Calculated properties

Cu2MgSiTeSe3 (Cm) / the study of doping limits (r²SCAN, against HSE06's band edges) / n-type doping limit below the CBM 1.212 eV / lowest Fermi level attainable by p-type doping, referenced to the VBM -0.15 eV